DFT results

Formula	Space group	Functional	Atomic volume [A^3/atom]
Fr2RbBiH2F4	I4/mmm	r2SCAN+D3(BJ)	23.5